Computed values

Calculations on gaseous CF2C with ωB97M-V//ωB97X-D3(BJ) (remark: not checked against measurements) yield a first adiabatic ionization energy of 10.71 eV.
Calculations on gaseous GeS (name: germanium monosulfide) with CCSD(T)//ωB97X-D3(BJ) (remark: not checked against measurements) yield a first adiabatic ionization energy of 10.03 eV, an E(neutral) − E(anion) with both at the neutral equilibrium geometry of 0.44 eV, an EA_ad of 0.60 eV and a vertical detachment energy of the anion of 0.67 eV.
With PBE0-D3(BJ)//ωB97X-D3(BJ), we obtain for gaseous NF2Br (name: bromodifluoroamine) (remark: not checked against measurements) a first adiabatic ionization energy of 10.63 eV, an E(neutral) − E(anion) with both at the neutral equilibrium geometry of 0.60 eV and an AEA (anion consists of loosely bound fragments) of 2.53 eV.
Calculations on gaseous TeO3 (name: tellurium trioxide) with ωB97M-V//ωB97X-D3(BJ) (remark: not checked against measurements; unsure, as CCSD(T) disagrees; spin-contaminated) yield a first adiabatic ionization energy of 11.38 eV.
With PBE0-D3(BJ)//ωB97X-D3(BJ), we obtain for gaseous Rh(NO) (name: nitrosylrhodium) (remark: not checked against measurements) a first adiabatic ionization energy of 7.90 eV, an E(neutral) − E(anion) with both at the neutral equilibrium geometry of 0.90 eV, an EA_ad of 0.95 eV and a vertical detachment energy of the anion of 1.03 eV.
Calculations on gaseous MgFCl (name: chlorofluoromagnesium) with PBE0-D3(BJ)//ωB97X-D3(BJ) (remark: not checked against measurements) yield a first adiabatic ionization energy of 11.48 eV, an E(neutral) − E(anion) with both at the neutral equilibrium geometry of 0.52 eV, an EA_ad of 1.01 eV and a vertical detachment energy of the anion of 1.71 eV.
Calculations on gaseous MoBr5 (name: molybdenum pentabromide) with B2GP-PLYP-D3(BJ)//ωB97X-D3(BJ) (remark: not checked against measurements; a ground state's spin is unsure) yield a first adiabatic ionization energy of 8.37 eV.
With PBE0-D3(BJ)//ωB97X-D3(BJ), we obtain for gaseous Ta(NMe2) (name: (dimethylamido)tantalum) (remark: not checked against measurements; a ground state's spin is unsure) a first adiabatic ionization energy of 6.35 eV.
Calculations on gaseous BFI2 (name: fluorodiiodoborane) with PBE0-D3(BJ)//ωB97X-D3(BJ) (remark: not checked against measurements) yield an adiabatic ionization energy (AIE) including structural rearrangement of the cation of 9.41 eV, an EA_ad of 0.97 eV and a vertical detachment energy of the anion of 2.14 eV.
With ωB97M-V//ωB97X-D3(BJ), we obtain for gaseous Mo(CO)3(CNMe) (name: tricarbonyl(methyl isocyanide)molybdenum) (remark: not checked against measurements; far from the other functionals) a first adiabatic ionization energy of 6.89 eV.
With B2GP-PLYP-D3(BJ)//ωB97X-D3(BJ), we obtain for gaseous GaEt3 (name: triethylgallium (TEGa)) (remark: not checked against measurements) a first adiabatic ionization energy of 7.90 eV.
Calculations on gaseous AlBrI (name: bromoiodoaluminium) with PBE0-D3(BJ)//ωB97X-D3(BJ) yield a first adiabatic ionization energy of 7.45 eV.